- sodium yttrium ruthenium hydride NaYRuH6 in F-43m, No. 216, Ru(i) defect: DD-RSH-CAM (2+/+) defect level above the top of the valence band 3.31 eV, (2+/+) defect level below the bottom of the conduction band 1.76 eV, (+/0) defect level above the top of the valence band 3.71 eV, (+/0) defect level below the bottom of the conduction band 1.36 eV, (0/-) defect level above the top of the valence band 5.03 eV, (0/-) defect level below the bottom of the conduction band 0.04 eV
- magnesium copper phosphide MgCuP in Pnma, No. 62, Al(Mg) defect, at the allowed chemical potentials that minimize its formation energy: r2SCAN with HSE06 band edges (remark: further charges may be stable) defect formation energy with EF halfway between the VBM and CBM 1.31 eV
- α-Al2O3, V(O)–C(Al) complex: DFT-HSE06 (remark: C_Al–v_O(-4) can rearrange into a lower defect; C_Al–v_O(-4) may not be converged; C_Al–v_O can rearrange into a lower defect; the host may rearrange around C_Al–v_O(-4); shallow levels aren't counted) lower limit of the stable charge-state range -4 e
- Mn(SO4)2(010) slab in C2/m, No. 12, terminated by 2 O, with MnS2O4 beneath, from the bulk band edges: DFT-HSE06 E_vac − E_CBM 6.58 eV
- Ti8CN7 in Fm-3m, No. 225, dilute O(N) defect: DFT-r2SCAN (remark: with a chemical potential of -2.92 eV for the replaced atom) solution enthalpy referenced to the pure solute element -4.80 eV
- RuGa3 in P42/mnm, Si on Ga's site, site 8j at 0.35 0.35 0.27: DD-RSH-CAM (remark: further charges may be stable) (+/0) defect level above the top of the valence band 0.58 eV, (+/0) defect level below the bottom of the conduction band 0.00 eV
- Sr-Ca-Ag compound SrCa6Ag2 in C2/m, No. 12, (010) surface plane, SrCa6Ag2-terminated, with SrCa6Ag2 beneath: DFT-r2SCAN surface energy γ 0.58 J/m^2
- beta-Si3N4, C(Si)–B(Si) complex: PBE0 binding energy for (B(Si)-C(Si))[+] from B(Si)[0] + C(Si)[+] (isolated defects minus complex) 0.70 eV, binding energy for (B(Si)-C(Si))[0] from B(Si)[0] + C(Si)[0] (isolated defects minus complex) 0.55 eV, binding energy for (B(Si)-C(Si))[-] from B(Si)[-] + C(Si)[0] (isolated defects minus complex) -0.06 eV, binding energy for (B(Si)-C(Si))[2-] from B(Si)[-] + C(Si)[-] (isolated defects minus complex) -0.17 eV, binding energy for (B(Si)-C(Si))[3-] from B(Si)[-] + C(Si)[2-] (isolated defects minus complex) -0.76 eV